Simulation summary

| crystal | space group | system | method | compression modulus [GPa] | lab value |
|---|---|---|---|---|---|
| CoCu | P-6m2 | - | EAM (force field) | 141 | - |
| ideal β-cristobalite germania | Fd-3m | - | MACE-MPA-0+D3(BJ) (machine-learned potential) | 103 | GeO2 (rutile, P42/mnm): bulk modulus = 258 GPa (K' fixed at 7) |
| HfWCAl | R3m | - | MACE-MPA-0 (machine-learned potential) | 184 | - |
| HLuO2 | Pa-3 | - | PET-OMat-S+D3(BJ) (machine-learned potential) | 163 | - |
| KBiO2 | R-3m | on the lattice of RbBiO2 | DFT-PBEsol | 55 | - |
| NiAl7 | C2/m | - | EAM (force field) | 88 | - |
| rutile NiF2 | P42/mnm | - | DFT (r2SCAN) | 130 | bulk modulus = 120.7 GPa (adiabatic) |
| wurtzite Si0.5Ge0.5 | P6_3mc | - | DFT-PBEsol | 81 | - |
| Ga3PAsSb | P3m1 | - | PET-OMat-S (machine-learned potential) | 57 | - |
| Mg3Cd2Zn3Te8 | Cmm2 | - | PET-OMat-S (machine-learned potential) | 37 | - |
| Ti2AlCu | P4/mmm | - | PET-OMat-S (machine-learned potential) | 115 | - |
| CdGeAs2 | Aem2 | - | PET-OMAD-S (machine-learned potential) | 57 | CdGeAs2 (I-42d): bulk modulus = 69.7 GPa |
| PbGe7 | Pmm2 | - | GFN1-xTB (tight binding) | 64 | - |
| ThBiTe | P4/nmm | - | DFT-PBEsol | 74 | - |
| HfNb3O8 | Pmmm | - | MACE-MPA-0 (machine-learned potential) | 218 | - |
| GdYbAl2O6 | P-3m1 | - | MACE-MPA-0 (machine-learned potential) | 137 | - |
| YAlN2 | C2/m | - | PET-OMAD-S (machine-learned potential) | 129 | - |
| Fe3Co8Pd | P2/m | - | EAM (force field) | 160 | - |
| PbGeC2 | P-4m2 | - | PET-OMAD-S (machine-learned potential) | 132 | - |
| CdSnS2 | R3m | - | DFT (LDA) | 32 | - |
| In2GaAs3 | Imm2 | - | DFT-PBEsol | 59 | - |
| CrFeO3 | R3c | - | SevenNet-0 (machine-learned potential) | 151 | - |
| PbTi2SnO6 | Fm-3m | - | MACE-MPA-0 (machine-learned potential) | 183 | - |
| Rb4SnS4 | P-43m | on the lattice of Cs4SnS4 | PET-MAD-S 1.6 (machine-learned potential) | 6 | - |
| Al4TeSeS2 | P3m1 | on the lattice of Ga4TeSeS2 | PBE+D3(BJ) | 33 | - |
| titania | Fd-3m | - | PET-OMat-S+D3(BJ) (machine-learned potential) | 92 | TiO2 (rutile, P42/mnm): bulk modulus = 216 GPa (298 K) |
| HgZnSTe | P-4m2 | - | MACE-MPA-0 (machine-learned potential) | 44 | - |
| PbGe4Se2Te3 | Cm | - | PET-MAD-S 1.6 (machine-learned potential) | 28 | - |
| CrB-type ThPt | - | - | DFT-PBEsol | 136 | - |
| NaCl-type tin antimonide | - | - | PET-OMat-S (machine-learned potential) | 48 | - |
| MnFeNi6 | Cmmm | - | MEAM (force field) | 181 | - |
| AgCuO4 | Imma | - | MACE-MPA-0 (machine-learned potential) | 34 | - |